DFT results

According to r²SCAN, CaPd3 in Pm-3m has a N_3d(E<sub>F</sub>) of Ca in states/(eV·Ca atom) of 0.12 and a N_4d(E<sub>F</sub>) of Pd in states/(eV·Pd atom) of 0.80.
At the r²SCAN level, orthorhombic Sn<sub>3</sub>AgSr<sub>2</sub> in Fmmm shows an ε<sub>2</sub>^inter(0.5 eV) of 20, an ε<sub>2</sub>^inter(0.75 eV) of 19, an ε<sub>2</sub>^inter(1 eV) of 17, an ε<sub>2</sub>^inter(1.25 eV) of 14, an ε<sub>2</sub>^inter(1.5 eV) of 14 and an ε<sub>2</sub>^inter(2 eV) of 24.
At the r2SCAN+rVV10 shifted to the HSE06 gap level, monoclinic InICl<sub>2</sub> in C2/m shows a direct absorption onset at α = 1 μm⁻¹ of 3.72 eV, a computed excess of the optical onset over the energy gap of 0.35 eV, a direct absorption onset at α = 10 μm⁻¹ of 4.15 eV, an absorption coefficient at 589 nm from direct transitions of 0.00 per μm and a photovoltaic efficiency limit of a 0.5 μm film from direct optical transitions of 0.5 %.
According to r²SCAN, cubic Ga<sub>16</sub>Rh<sub>7</sub>Zr<sub>6</sub> in Fm-3m has a real part of the dielectric function at 633 nm of 5.2 and an imaginary part of the relative permittivity at 633 nm of 25.